Calculated properties

Within harmonic transition-state theory on r2SCAN+rVV10//rev-vdW-DF2, the reaction Ru(CH3)Cp(CO)2* → Ru(CH2)Cp(CO)2* + H* on Ru(0001) (remark: the same calculation in rev-vdW-DF2 missed its lab check on barriers; it probably has a faster way to split) is found to have a log10 of the forward rate constant in s⁻¹ (200 °C) of 11.1, a log10 of the forward rate constant in s⁻¹ (300 °C) of 11.4, a log10 of the forward rate constant in s⁻¹ (400 °C) of 11.6, a log10 of the backward rate constant in s⁻¹ (300 °C, per site at unit coverages) of 3.8 and a log10 of the reaction probability per collision from the gas (300 °C) of 0.0.

Within RPBE//rev-vdW-DF2, AlCl2I adsorbed on the Al/Ir termination of IrAl(110) (remark: the same calculation in rev-vdW-DF2 missed its lab check on binding energies) is found to have a harmonic free energy of adsorption at 10 Pa (200 °C) of -0.24 eV, a harmonic free energy of adsorption at 10 Pa (300 °C) of 0.02 eV and a harmonic free energy of adsorption at 10 Pa (400 °C) of 0.28 eV.

Within PBE0-D3(BJ) on r2SCAN+rVV10 geometries, the reaction Si-OH + HF → Si-F + H2O of one molecule with one Si-OH bond in SiO2 glass with six Si atoms per OH group (represented by Si36O75H6) (at one 1.61 Å bond picked as typical, with the attacked Si bonded to 4 O, and the leaving O to 1 H and 1 Si at an angle of 119° to the bond) (remark: not checked against measurements; the glass is a bond-switching model) is found to have an energy of the molecule beside the bond before it reacts (relative to the free gas and the empty glass) of -0.36 eV.

the Ruddlesden–Popper (RP) compound Sr2TiO4 ((001) film at -0.5% biaxial strain, space group I4/mmm, the ideal Ruddlesden-Popper cell's axes a ≤ b, single domain at 0 K and fixed strain) was studied in r2SCAN+rVV10 with PBEsol's Born charges and ε∞ (remark: this method missed its lab check), where its mean static permittivity equals 45.6, its static permittivity normal to the film equals 19.4, its static permittivity along a equals 58.8, its static permittivity along b equals 58.8 and its static permittivity along c equals 19.4.

Within HSE06 at r2SCAN's lattice, the (H(i) + Sr(Hf)) complex in ordered Hf0.5Zr0.5O2 in #7 (polar orthorhombic phase, Hf and Zr in alternate (001) planes, charge -3, C1 symmetry, local vibrational mode: the highest of 3) is found to have a harmonic wavenumber of 1463 cm-1.

An ordered monolayer of the thiol C11H24S (R-SH → RS* + H*, R = undecyl, H* on a surface anion) on bare α-Al2O3(0001) slab (2.56 molecules per nm², 1 per cell) was studied in rev-vdW-DF2 (remark: this kind of calculation missed its lab check), where its monolayer thickness (from the uncoated surface's top atom to the molecules', not counting H) equals 8.0 Å.

Within RPBE, vanadium on a lattice site in Nb in #229 (remark: it's magnetic in only some functionals) is found to have a local magnetic moment of the V defect atom along the cell's of 0.00 μB.

one Ta atom on a free-standing 1H-WSe2 sheet with a WSe3 vacancy complex cut from the top side, three Se neighbours of the missing W being absent was studied in RPBE on r2SCAN+rVV10 geometries (remark: not checked against measurements; leaving the opening costs more), where its barrier to pass through the sheet from where it lands (from below) equals 0.74 eV.

The (H(i) + As(Si)) complex in low quartz (SiO2) (in its lowest form at each charge) was studied in HSE06 (remark: the pair may not be bound; not checked against measurements), where its relaxation volume (charge -2, Fermi level at the valence band top) equals 31.7 Å³, its relaxation volume (charge -2, Fermi level at the conduction band bottom) equals -1.9 Å³, its slope of the formation energy with tensile biaxial strain in the (001) plane (charge -2, Fermi level at the valence band top) equals -104 meV/%, its slope of the formation energy with tensile strain under uniaxial stress along [100] (charge -2, Fermi level at the valence band top, minimum over orientations) equals -86 meV/% and its slope of the formation energy with tensile strain under uniaxial stress along [100] (charge -2, Fermi level at the valence band top, maximum over orientations) equals -25 meV/%.

A Hf atom (bonded to 4 Br, and to O of the surface) of intact adsorbed HfBr4 on TiN(111), with a full layer of O in the places of the next N, and H on one O in three (coverage 1.08 per nm²) was studied in PBEsol ΔSCF on r2SCAN+rVV10 geometries (remark: its lab check passed, but had no case like this; an idealized termination; its calibration, in a metal, may not carry over; less sure for a transition metal in a compound), where its core-level Hf 4f7/2 binding energy (from the Fermi level, calibrated to one measured line) equals 16.47 eV.

Within scalar-relativistic CCSD(T), the cesium–rhenium neutral-atom pair in isolation (lowest electronic state found, spin-unrestricted) (remark: unlike r2SCAN's) is found to have a net number of unpaired spins (1.2 Å apart) of 0.00 and a net number of unpaired spins (1.8 Å apart) of 2.

Within HSE06 on r2SCAN geometries, a Zn atom (bonded to 4 O; 2.97 Å from the defect) at interstitial H (charge +1; as a hydroxyl; nearest metals Ga at 2.4 Å, In at 2.6 Å, Ga at 2.8 Å, Ga at 2.9 Å and Zn at 3.0 Å) in amorphous InGaZnO4 (remark: such values missed their lab check; a learned potential made the glass; includes a lasting rearrangement of the glass) is found to have a quadrupole coupling C_Q of ⁶⁷Zn of -27.3 MHz.

Within DD-PBE0 on HSE06 geometries, C on Si's site next to Zn on Si's site in diamond cubic Si in Fd-3m (charge 0, spin 1, about C3v symmetry, nucleus: Si with 4 Si at 2.36 to 2.37 Å, 3.85 Å from the atom with the most spin, mean of 3 alike) (remark: the isotropic part lacks core polarization) is found to have an isotropic ²⁹Si hyperfine coupling a of -3.80 MHz and an axial ²⁹Si hyperfine coupling b (A∥ = a + 2b) of -1.63 MHz.

CHNH(ads) → HCN(ads) + H(ads) on Al-terminated θ-phase CuAl2(001) was studied in r2SCAN+rVV10//rev-vdW-DF2 (remark: not checked against measurements; the surface itself rearranges), where its reaction energy (each species adsorbed separately) equals 0.79 eV.

the aluminum silicate model compound Si(OH)3-OAl(OH)2(H2O) undergoing Si–O cleavage by HF in aqueous medium (3 further explicit waters, etchant at 1 mol/L, associative path) was studied in B3LYP-D4/C-PCM (remark: this method missed its lab check; the metal has fewer neighbors than in many solids, so may react far more easily than its film; the metal may hold too few waters; forms with a further bridge, which can be much lower, were left out), where its Gibbs energy rise at 25 °C (between the two points that set ωB97M-V's barrier) equals 70.9 kJ/mol.

Within r2SCAN, an O atom (bonded to 3 In and 1 Ga; 2.87 Å from the defect) at interstitial H (charge +1; as a hydroxyl; nearest metals Ga at 2.4 Å, In at 2.6 Å, In at 2.6 Å, In at 2.9 Å and Ga at 3.2 Å) in amorphous indium gallium zinc oxide with an atomic ratio of In:Ga:Zn = 4:1:1 (remark: not checked against measurements; a learned potential made the glass; without the cell's charged background, about 0.2 eV higher per unit of positive charge; with the core hole its sign may differ) is found to have an initial-state O 1s binding-energy shift (relative to its element's mean in the defect-free film) of 0.27 eV and an initial-state O 1s binding-energy shift (relative to the same atom without the defect) of 0.31 eV.

The reaction Li* + F* + H(Me2amd)(g) → Li vacancy + Li(Me2amd)(g) + HF(g) (Me2amd = N,N'-dimethylacetamidinate) at a top Li atom (originally bonded to 5 F) on LiF (100) surface (1.18 nm² cell) was studied in HSE06-D3(BJ)//r2SCAN+rVV10 (remark: r2SCAN+rVV10 missed its lab check on which materials etch), where its overall reaction energy per atom removed equals 4.61 eV.

Cu (single atom) / free-standing pristine hexagonal SiO2 bilayer (at the transition state for passing through) was studied in r2SCAN+rVV10, where its distance from the sheet's mid-plane equals 2.57 Å, its Bader charge of Cu equals 0.14 e, its Hirshfeld moment of Cu equals 0.58 μB, its net spin moment equals 1 μB, its shortest Cu-O distance equals 2.69 Å and its shortest Cu-Si distance equals 3.19 Å.

Within r2SCAN, the recoil ejection of Ge from the surface of pristine (100)-oriented Si0.5Ge0.5 surface with p(2×2)-ordered asymmetric dimers (kick 25° from the outward normal at a random open azimuth to the Ge atom, which has 2 Ge-Ge and 1 Ge-Si bonds to the surface and is outermost, 1.22 nm² cell at 0 K) is found to have a mean length of its Ge-Ge bonds to the surface (before the kick) of 2.54 Å and a length of its Ge-Si bond to the surface (before the kick) of 2.46 Å.

wurtzite AlN with 33.3% Sc on the cation sublattice ((0001) film at +2% biaxial strain, one quasi-random Al32Sc16N48 cell, single domain) was studied in r2SCAN (remark: not checked against measurements), where its piezoelectric constant d33,f of a clamped film (along its normal) equals 19.09 pm/V.

the intermediate in the aqueous cleavage of the Si-H bond of SiH(SiH3)2-H (a cluster model of silicon) by NH2O⁻ (3 further explicit waters, etchant at 1 mol/L, associative path; at this point: adduct) was studied in ωB97M-V/SMD//B3LYP-D4, where its Si-H Wiberg bond order (bond to the leaving group) equals 0.90, its intrinsic atomic orbital charge on the central Si equals 0.37 e, its intrinsic atomic orbital charge on the leaving H equals -0.17 e and its Si-O Wiberg bond order (new bond) equals 0.33.

Within RPBE at r2SCAN's lattice, C on O's site next to Sr on Hf's site in monoclinic HfO2 in P21/c (charge +2, at a 3-fold site of O, C1 symmetry, local vibrational mode: the 2nd highest of 3, mainly a stretch of O-C) (remark: its lab check passed, but had no case like this) is found to have a harmonic wavenumber of 1055 cm-1.

Within r2SCAN+rVV10, S on Mo's site in free-standing monolayer MoS2 (2H) under 2% biaxial compression (remark: such values missed their lab check) is found to have a transition level above valence band (+1/0) of 0.08 eV, a transition level below conduction band (+1/0) of 1.95 eV, a transition level relative to the vacuum level (+1/0) of -6.02 eV, a transition level above valence band (0/-1) of 1.34 eV, a transition level below conduction band (0/-1) of 0.68 eV and a transition level relative to the vacuum level (0/-1) of -4.76 eV.

gas-phase ligand exchange between Al(CH3)3 and Si2H6 to form AlH(CH3)2 and CH3SiH2SiH3 was studied in ωB97M-V//ωB97X-D3(BJ) (remark: not checked against measurements), where its reaction enthalpy at 298 K equals 4.6 kJ/mol, its Gibbs energy of reaction at 100 °C and 1 bar equals -1.7 kJ/mol, its Gibbs energy of reaction at 200 °C and 1 bar equals -3.5 kJ/mol, its Gibbs energy of reaction at 300 °C and 1 bar equals -5.4 kJ/mol and its Gibbs energy of reaction at 400 °C and 1 bar equals -7.3 kJ/mol.